Calculated properties

According to r²SCAN+rVV10 with HSE06 band edges, O at the Bi position (OBi) in SrMg2Bi2 intermetallic (P-3m1) (under the most favorable growth conditions for the defect) has an E_f(q = +1, EF = E_VBM) of 2.19 eV, an E_f(q = 0, EF = E_VBM) of 2.81 eV and an E_f(q = -1, EF = E_VBM) of 3.84 eV.